Within r2SCAN ΔSCF, a Hf atom (bonded to 6 O at 2.00 to 2.31 Å and 1 F at 2.08 Å; bonded to the added F; 3.2 Å into the amorphous HfO2 from the electrode's outer plane) at interstitial F (2.5 Å into the amorphous HfO2 from the electrode's outer plane) in a stack of amorphous HfO2 between TiN(001) electrodes with 5.2 more O per nm² (remark: atoms' shifts narrowly missed their lab check; one small model of the interface; the stack has a lower, rebuilt form; includes a wider rearrangement of the stack; atoms move off their sites; the oxide's binding energies are probably too high) is found to have a difference of the Hf 4f binding energy from that of gaseous HfF4 (the solid's counted from the Fermi level, and the gas's from the vacuum level) of -8.90 eV.
Within LAK ΔSCF on r2SCAN geometries, a Hf atom (bonded to 7 O at 2.05 to 2.22 Å; 5.3 Å into the monoclinic HfO2(010) from the electrode's outer plane) in a stack of monoclinic HfO2(010) between Pt(111) electrodes (remark: atoms' shifts narrowly missed their lab check; one small model of the interface; the oxide's binding energies are probably too high) is found to have a difference of the Hf 4f binding energy from that of gaseous HfF4 (the solid's counted from the Fermi level, and the gas's from the vacuum level) of -8.89 eV.
The mean line of the regular Hf atoms inside the amorphous HfO2 in a stack of HfO2/SiO2 on Si(001) (model 2) was studied in PBEsol ΔSCF on HSE06 geometries (remark: one small model of the interface), where its difference of the Hf 4f binding energy from that of gaseous HfF4 (the solid's counted from the valence band maximum of Si, and the gas's from the vacuum level) equals -8.14 eV.
The mean line of the regular Hf atoms inside the amorphous HfO2 in a stack of HfO2/In-terminated InAs(001) was studied in r2SCAN ΔSCF on HSE06 geometries (remark: one small model of the interface), where its difference of the Hf 4f binding energy from that of gaseous HfF4 (the solid's counted from the valence band maximum of InAs, and the gas's from the vacuum level) equals -9.11 eV.
Within PBEsol ΔSCF on r2SCAN geometries, a Hf atom (bonded to 6 O at 2.05 to 2.20 Å and 1 Mo at 3.52 Å; 2.7 Å into the monoclinic HfO2(010) from the electrode's outer plane) in a stack of Mo(110)/monoclinic HfO2(010)/Mo(110) with an excess of 5.6 O atoms nm⁻² (remark: atoms' shifts narrowly missed their lab check; one small model of the interface; a final state screened by an electron from the metal, up to 1 eV under the poorly screened one; the oxide's binding energies are probably too high) is found to have a difference of the Hf 4f binding energy from that of gaseous HfF4 (the solid's counted from the Fermi level, and the gas's from the vacuum level) of -8.79 eV.
A Hf atom (bonded to 5 O at 1.97 to 2.27 Å and 1 N at 2.17 Å; 2.2 Å into the amorphous HfO2 from the electrode's outer plane) in a stack of amorphous layers of HfO2 and SiO2 between TiN(001) contacts with 1.7 × 10¹⁴ cm⁻² of additional oxygen was studied in LAK ΔSCF on r2SCAN geometries (remark: atoms' shifts narrowly missed their lab check; one small model of the interface; a final state screened by an electron from the metal, up to 1 eV under the poorly screened one; the oxide's binding energies are probably too high), where its difference of the Hf 4f binding energy from that of gaseous HfF4 (the solid's counted from the Fermi level, and the gas's from the vacuum level) equals -8.85 eV.
Within PBEsol ΔSCF on HSE06 geometries, the mean line of the regular Hf atoms inside the monoclinic HfO2 in a stack of HfO2 (monoclinic, (001) orientation) on SiO2 (amorphous) (remark: one small model of the interface) is found to have a difference of the Hf 4f binding energy from that of gaseous HfF4 (the solid's counted from the valence band maximum of monoclinic HfO2, and the gas's from the vacuum level) of -10.58 eV.
Within LAK ΔSCF on r2SCAN geometries, a Hf atom (bonded to 5 O at 2.05 to 2.32 Å, 1 Al at 2.76 Å and 1 Ti at 2.84 Å; 1.8 Å into the amorphous HfO2 from the electrode's outer plane) in a stack of Ti3AlC(001)/a-HfO2/Ti3AlC(001) stack (remark: atoms' shifts narrowly missed their lab check; one small model of the interface; the stack's own moments are left out; a final state screened by an electron from the metal, up to 1 eV under the poorly screened one; the oxide's binding energies are probably too high) is found to have a difference of the Hf 4f binding energy from that of gaseous HfF4 (the solid's counted from the Fermi level, and the gas's from the vacuum level) of -9.97 eV.
A Hf atom (bonded to 5 O at 2.09 to 2.15 Å and 2 Ru at 2.86 to 3.27 Å; 2.0 Å from the defect's centre; 2.6 Å into the amorphous HfO2 from the electrode's outer plane) at an O vacancy (2.2 Å into the amorphous HfO2 from the electrode's outer plane) in a stack of Ru(0001)/a-HfO2/Ru(0001) was studied in LAK ΔSCF on r2SCAN geometries (remark: atoms' shifts narrowly missed their lab check; one small model of the interface; the stack has a lower, rebuilt form; includes a wider rearrangement of the stack; a final state screened by an electron from the metal, up to 1 eV under the poorly screened one; the oxide's binding energies are probably too high), where its difference of the Hf 4f binding energy from that of gaseous HfF4 (the solid's counted from the Fermi level, and the gas's from the vacuum level) equals -9.15 eV.
A Hf atom (bonded to 5 O at 2.02 to 2.50 Å and 1 W at 2.92 Å; 2.5 Å into the monoclinic HfO2(010) from the electrode's outer plane) in a stack of monoclinic HfO2(010) between W(110) electrodes was studied in r2SCAN ΔSCF (remark: atoms' shifts narrowly missed their lab check; one small model of the interface; a final state screened by an electron from the metal, up to 1 eV under the poorly screened one; the oxide's binding energies are probably too high), where its difference of the Hf 4f binding energy from that of gaseous HfF4 (the solid's counted from the Fermi level, and the gas's from the vacuum level) equals -9.77 eV.
Within PBEsol ΔSCF on HSE06 geometries, the mean line of the regular Hf atoms inside the amorphous HfO2 in a stack of amorphous HfO2 on amorphous InGaZn4O7 (remark: one small model of the interface) is found to have a difference of the Hf 4f binding energy from that of gaseous HfF4 (the solid's counted from the valence band maximum of amorphous InGaZn4O7, and the gas's from the vacuum level) of -10.49 eV.
A Hf atom (bonded to 1 H at 1.95 Å and 5 O at 2.04 to 2.17 Å; bonded to the added H; 3.0 Å into the orthorhombic Hf0.5Zr0.5O2 from the electrode's outer plane that the polarization points towards) at interstitial H (2.5 Å into the orthorhombic Hf0.5Zr0.5O2 from the electrode's outer plane that the polarization points towards) in a stack of orthorhombic Hf0.5Zr0.5O2 thin film between (111)-oriented TiN electrodes, with 5.6 additional oxygen atoms per square nanometer was studied in LAK ΔSCF on r2SCAN geometries (remark: atoms' shifts narrowly missed their lab check; one small model of the interface; the oxide has a head-to-head domain wall; a final state screened by an electron from the metal, up to 1 eV under the poorly screened one; the oxide's binding energies are probably too high), where its difference of the Hf 4f binding energy from that of gaseous HfF4 (the solid's counted from the Fermi level, and the gas's from the vacuum level) equals -8.40 eV.
Within r2SCAN ΔSCF on HSE06 geometries, the mean line of the regular Hf atoms inside the amorphous Hf0.5Zr0.5O2 in a stack of amorphous Hf0.5Zr0.5O2 film on amorphous SiO2 (remark: one small model of the interface) is found to have a difference of the Hf 4f binding energy from that of gaseous HfF4 (the solid's counted from the valence band maximum of amorphous Hf0.5Zr0.5O2, and the gas's from the vacuum level) of -10.70 eV.
Within r2SCAN ΔSCF, a Hf atom (bonded to 4 O at 2.04 to 2.27 Å and 1 N at 2.27 Å; 2.4 Å into the monoclinic HfO2(001) from the electrode's outer plane) in a stack of m-HfO2(001) between two TaN(001) contacts (remark: atoms' shifts narrowly missed their lab check; one small model of the interface; the stack has a lower, rebuilt form; a final state screened by an electron from the metal, up to 1 eV under the poorly screened one; the oxide's binding energies are probably too high) is found to have a difference of the Hf 4f binding energy from that of gaseous HfF4 (the solid's counted from the Fermi level, and the gas's from the vacuum level) of -8.35 eV.
Within LAK ΔSCF on r2SCAN geometries, a Hf atom (bonded to 5 O at 1.91 to 2.18 Å; 3.0 Å into the monoclinic HfO2(001) from the electrode's outer plane) in a stack of monoclinic HfO2(001) between TaC(001) electrodes (remark: atoms' shifts narrowly missed their lab check; one small model of the interface; a final state screened by an electron from the metal, up to 1 eV under the poorly screened one; the oxide's binding energies are probably too high) is found to have a difference of the Hf 4f binding energy from that of gaseous HfF4 (the solid's counted from the Fermi level, and the gas's from the vacuum level) of -8.37 eV.
Within HSE06 ΔSCF, the mean line of the regular Hf atoms inside the amorphous HfO2 in a stack of amorphous HfO2 film on amorphous In2O3 (remark: one small model of the interface) is found to have a difference of the Hf 4f binding energy from that of gaseous HfF4 (the solid's counted from the valence band maximum of amorphous In2O3, and the gas's from the vacuum level) of -11.40 eV.